Simulation summary

As2 Ru2 Y1 [I4/mmm, No. 139], 99Ru nuclear gamma resonance (NGR) spectrum
functional: r2SCAN meta-GGA
Ru isomer shift δ (vs. Ru metal): -0.58 mm/s
nuclear quadrupole coupling constant of ruthenium: -0.06 mm/s
main component Vzz of the EFG tensor at Ru: -0.84 ×10²¹ V/m²
EFG asymmetry parameter η at the Ru site: 0.00

Pd2 Zn3 Zr1 [P4mm, No. 99]
functional: r2SCAN meta-GGA
absorption cross section per unit volume of a small sphere in water from 400 to 700 nm: 24 μm²/μm³
absorption cross section per unit volume of a small sphere in water from 700 to 1350 nm: 4.6 μm²/μm³